DFT results

Formula, Theory, Remark, Height of I above the clean surface's top atoms [Å], Displacement of I from the lattice site [Å], Distance from I to the nearest Ni [Å], Bader charge of I [e], Change in the slab's magnetic moment [μB], Largest displacement of a host atom [Å]
single I impurity on a subsurface Ni site 1.7 Å deep in ferromagnetic Ni(100), rev-vdW-DF2, "a host atom moved far off its site; metastable, as the impurity lies over 1 eV lower away from the site", -1.28, 0.41, 2.45, 0.12, -2.5, 1.42